Simulation summary

Formula & Space group & System & Functional & Remark & Hole mass (harmonic mean over directions) [m_e] \\
\hline
trigonal GaAlPAs & No. 156 & +1.5% biaxial strain in the (0001) plane & LDA (VWN) & - & 0.174 \\
monoclinic Li$_2$GeSe$_3$ & No. 9 & - & TASK & doubtful & 0.793 \\
trigonal ordered In$_{0.5}$Al$_{0.5}$N & No. 164 & - & OFR2 & - & 0.946 \\
Zn3GeS4 & Pmm2 & - & r2SCAN+rVV10 & - & 0.774 \\